Computed values

formula; space group; case; functional; remark; result
B20 PtGa (100); -; -; r2SCAN; -; workfunction 4.62 eV
RbNa2Bi; Pmmn; -; r²SCAN+rVV10; -; net magnetic moment μ 0.00 μ_B/atom
ZnGa2GeN4; Pmn21; -; r2SCAN; -; "ρ_calc 6.09 g/cm³; energy above the convex hull of competing phases -1 meV/atom; atomization energy per atom 4.27 eV atom⁻¹"
denningite-type CuMnTe4O10 (110); -; -; r²SCAN+U; -; ionization potential (IP) 7.23 eV
wolframite-type scandium niobate; P2/c; Mg-on-Sc substitution (Mg_Sc); the study of a defect (r²SCAN, against HSE06's band edges, with one trapped carrier's self-interaction removed); -; dopant defect formation energy with E_F at the centre of the gap 0.08 eV
orthorhombic rubidium lead iodide; Pnma; -; r²SCAN+rVV10; -; net magnetic moment μ 0.00 μ_B/atom
tetragonal ZnBeGe2N4; I-4; Li at an interstitial site (Li_i); r2SCAN; -; "change in cell volume induced by one extra lithium atom 10.7 Å^3; net cell magnetic moment change ΔM for one added Li atom 0.00 μB"
orthorhombic La9Ni5O19; Imma; -; r2SCAN; -; net magnetic moment μ 0.00 μ_B/atom
tetragonal Sr2MgGe2O7; P-421m; -; HSE06; -; computed band-gap energy 5.49 eV
orthorhombic Lu2Se2S; Fddd; -; G₀W₀@r²SCAN; -; computed QP gap at the G0W0 level 2.63 eV
orthorhombic Hf3AlN (130); Cmcm; -; r2SCAN; on (130), O next to Hf, H to Al and Hf; final-state energy for H2O dissociation onto adjacent sites (r2SCAN) -3.09 eV
monoclinic CuMgInTe3; Cm; -; r²SCAN+rVV10; -; CBM effective mass 0.14 mₑ
triclinic Tl4Mo5O17; P-1; -; DD-r²SCANH with spin-orbit coupling; -; computed band-gap energy 4.04 eV
tetragonal Bi15V16SbO64; I-4m2; -; r2SCAN; -; "ρ_calc 6.18 g/cm³; energy above the convex hull of competing phases 7 meV/atom; atomization energy per atom 5.16 eV atom⁻¹"
Cu4MnTe4; I-42m; (213) surface; r2SCAN; -; surface formation energy 0.36 J m-2
LiIn2S3Br; R-3m; (01-12) surface; HSE06, as a correction to r²SCAN+rVV10; -; "ionisation potential at the HSE06 level 6.61 eV; electron affinity (EA) from the HSE06 hybrid functional 3.89 eV"